Calculations on Be1 Ca1 O2 [I-42d] with r2SCAN yield a density of 3.33 g/cm³, an energy above competing phases of 186 meV/atom and a cohesive energy of 5.79 eV/atom. With r2SCAN, we obtain for Cu1 Ga1 Pt2 [I4/mmm] a density of 15.60 g/cm³, a cohesive energy of 5.04 eV/atom and a states at Fermi level of 0.24 per eV per atom. With PBE+U, we obtain for Fe1 H2 Mn1 O4 [Fdd2] a density of 4.22 g/cm³. With r2SCAN, we obtain for WNi2Zn [Fm-3m] a density of 12.30 g/cm³, an energy above competing phases of 200 meV/atom, a cohesive energy of 4.64 eV/atom and a states at Fermi level of 0.51 per eV per atom.